DFT results

PBE predicts that the (10-10) surface of delta-AuSn (P63/mmc) (11.5 Å film) has a work function of 4.24 eV.
PBEsol gives Ta_Ti (site 3 of 3) in trigonal Al2 C2 Ti3 V1 (P3m1) (substitution level 1/12) a DOS within ~0.4 eV of E_F of 0.442 states/eV per atom.
LDA predicts that a two-dimensional crystal of Sb2 Te3 has an ionisation energy of 5.00 eV.
PBEsol predicts that orthorhombic CuSe2(010) surface (film thickness 9.2 Å) has a DOS within ~0.2 eV of E_F of 0.502 states/eV per atom.
r²SCAN predicts that NaY2ScS4 (C2/m) (remark: doubtful: it includes the strain energy of another functional's geometry) has a formation energy per atom of -2.18 eV atom⁻¹.
PBE predicts that Al_Pb (8-fold site) in α-Pb3V2O8 (substitution level 1/6) has a net spin magnetisation per cell of 1 μ_B and a largest single-site spin moment (m_max) of 0.380 μ_B.
vdW-DF-cx gives orthorhombic Al2 Cl4 Cr1 Mn1 O4 (Fmm2) a largest single-site spin moment (m_max) of 3.720 μ_B.
PBE gives rhombohedral ordered Sr0.5Ca1.5ScRuO6 (R3) (remark: doubtful) a largest single-site spin moment (m_max) of 1.961 μ_B and a mixing enthalpy with respect to R-3 Sr2ScRuO6 and R-3 Ca2ScRuO6 of 4.449 meV per atom.
r²SCAN predicts that ZrSi2-type HfSi2(100) surface (film thickness 7.3 Å) (remark: doubtful: it includes the strain energy of another functional's geometry) has a surface formation energy of 2.04 J m⁻².
PBEsol predicts that Bi_Te in a sheet of Mo1 S1 Te1 (substitution level 1/12) (remark: doubtful) has a work function of 5.79 eV.
r²SCAN predicts that Cl_Se in trigonal Cd2 Mg1 Se1 Te2 (P3m1) (substitution level 1/4) has a cell parameter a of 4.567 angstrom, a c of 10.96 angstrom, an avg. dopant–NN distance (4 neighbors) of 2.825 angstrom and a relative change in mean atomic volume of 1.781 %.
PBE predicts that the (110) surface of fluorite-type CoSi2 (Fm-3m) (7.5 Å film) (remark: doubtful: it includes the strain energy of another functional's geometry) has a surface formation energy of 1.78 J m⁻².